DFT results

Task: estimate the HSE06 with spin–orbit coupling result for holes in lunar caustic (AgNO₃) (Pbca).
Answer: S (900 K, doping 1e+18 cm⁻³) 755 μV K⁻¹, S (900 K, doping 1e+19 cm⁻³) 557 μV K⁻¹, S (900 K, doping 1e+20 cm⁻³) 359 μV K⁻¹ and S (900 K, doping 1e+21 cm⁻³) 169 μV K⁻¹